Computed values

hexagonal In2SSe (space group No. 187), (0001) biaxial strain, ε = -2%
functional: vdW-DF-C09
hole mass (harmonic mean over directions): 0.226 m_e
energy relative to the unstrained cell: 5.695 meV/atom
mean in-plane stress, positive in tension: -1.766 GPa

tetragonal HfO9Pb3Ti2 (space group No. 99)
functional: LAK
hole mass (harmonic mean over directions): 0.542 m_e

tetragonal O8Si3Ti (space group No. 115), uniaxial [001] strain of +2%, laterally clamped
functional: DFT (PBEsol)
remark: doubtful
hole mass (harmonic mean over directions): 1.554 m_e

tetragonal Al2As7B3Ga2 (space group No. 119), uniaxial strain ∥ [100]: +2.4%
functional: DFT (PBEsol)
hole mass (harmonic mean over directions): 0.195 m_e
energy relative to the unstrained cell: 4.848 meV/atom
uniaxial stress, positive in tension: 3.428 GPa